Calculated properties

compound & space group & case & method & remark & result \\
\hline
bare Mo(110) versus amorphous Si3N4 with 4.3 NH2 and 4.3 NH per nm² & - & initial uptake of MoOF4 after the inhibitor (dimethylamino)trimethylsilane (100 Pa; a full layer wherever it stays), precursor pressure of 10 Pa & transition-state theory on rev-vdW-DF2//r²SCAN+rVV10 (no better than guessing on published processes) & this method missed its lab check on sticking probabilities; first steps on ideal surfaces, not a film's selectivity; one patch of a glass that a learned potential made; the slab has a lower form; this approach missed its lab check on selectivity; uptake on Mo(110) may be too high & log10 of the ratio of the uptake rate on Mo(110) to that on Si3N4 at 250 °C 0.0; log10 of the ratio of the uptake rate on Mo(110) to that on Si3N4 at 400 °C 0.1; log10 of the ratio of the uptake rate on Mo(110) to that on Si3N4 at 550 °C 0.2 \\
RhSi & Pnma & freestanding nanowire (growth direction [100], diameter 0.43 nm), Rh3Si3 per period, 6 atoms in total & r2SCAN & - & N_broken/N_bulk for bonds no longer than 2.89 Å in the ideal cut 50 %; proportion of under-coordinated atoms in the unrelaxed, as-cut geometry 100 % \\
4H-SiC:Al (P63mc, [Al] = 1.3×10²¹ cm⁻³, 2.78% of C sites) & - & periodic neutral impurity centers of 3m symmetry, pseudo-cubic site with a first shell of 4 Si, pristine r2SCAN lattice vectors, non-SOC calculation & r2SCAN & not checked against measurements; another form is close in energy, and other methods may prefer it & computed doping-induced band gap change between the host-like band edges 0.248 eV \\
amorphous SiO2 with 4.1 OH per nm² & - & reaction O-H* + Ge2H6 → O-GeH2(GeH3)* + H2, 1.45 nm² cell & optB88-vdW//r²SCAN+rVV10 & r2SCAN+rVV10 missed its lab check on barriers; one patch of a glass that a learned potential made; the slab has a lower form & ETS − EIS, with the adsorbed state as initial state (IS) 1.67 eV; TS energy relative to separated reactants 0.94 eV \\
CrF4 + F⁺ + 2e⁻ channel in the electron ionization of gas-phase CrF5 & - & - & r²SCAN-D4//ωB97X-D3(BJ) & not checked against measurements & reaction threshold energy from thermochemistry at 0 K 19.54 eV \\
titanium cluster (n = 6) on a bare TaC(100) substrate & - & most stable cluster geometry obtained, surface reaction not included & r²SCAN+rVV10 & this method missed its lab check; its magnetic state differs between methods & Eb = [n E_adatom/slab − E_cluster/slab − (n − 1) E_slab]/n 1.00 eV; adatom detachment energy (one atom, final state an isolated adatom) 1.56 eV; formation energy per atom relative to the bulk metal 0.31 eV; cohesive energy per atom of the adsorbed cluster, including its bonding to the surface, vs. free atoms (positive = bound) 4.56 eV; dissociation energy into adsorbed 4-atom and 2-atom clusters 1.51 eV; dissociation energy into adsorbed 3-atom and 3-atom clusters 2.41 eV \\
4H-SiC & - & C-F pair (C_{Si}–F_{C}), global-minimum configuration found for each charge state & DD-r²SCAN & not checked against measurements & lowest principal value of the defect elastic dipole, q = +2, Fermi energy at the valence-band maximum (expansion positive) -15.3 eV; intermediate principal value of the elastic dipole tensor (positive = expansive) for charge state +2, Fermi level at the VBM -10.4 eV; most positive principal value of the elastic dipole tensor for charge state +2, Fermi level pinned at the VBM (positive for an expansive defect) 9.2 eV \\
amorphous InGaZnO4 of low density (5.53 g/cm³) & - & In atom (with a share of the trapped electrons; neighbours O at 2.18, 2.23, 2.28 and 2.38 Å; nearest metal Zn at 2.57 Å; 1.72 Å from the defect) at an O vacancy holding one H (charge -1; as H on metal; the missing O was bonded to 3 In and 1 Zn; nearest metals In at 1.7 Å, Zn at 2.0 Å, In at 2.5 Å, In at 2.7 Å and In at 2.8 Å) & r2SCAN & not checked against measurements; a learned potential made the glass; it may ionize in a larger cell; metals trap two of the electrons, and in HSE06 such forms are almost never as stable as charge +1; without the cell's charged background, about 0.2 eV higher per unit of positive charge; with the core hole its sign may differ & initial-state chemical shift of the In 1s binding energy from its mean in the defect-free film -0.10 eV; initial-state In 1s core-level binding energy shift relative to the same atom in the defect-free structure -0.23 eV \\